Computed values

rutile germanium(IV) oxide (space group P4_2/mnm, no. 136), oxygen divacancy (V_O–V_O), lowest-energy configuration for each charge state | DD-r2SCAN (remark: not checked against measurements) | lowest eigenvalue of the elastic dipole tensor in charge state +2, with the Fermi level at the VBM (positive for lattice expansion): -9.6 eV | elastic dipole P_mid (intermediate eigenvalue, positive for outward expansion of the crystal), charge +2, E_F = VBM: 1.7 eV | maximum principal elastic dipole, charge +2, E_F − E_VBM = 0 (positive for expansion): 14.9 eV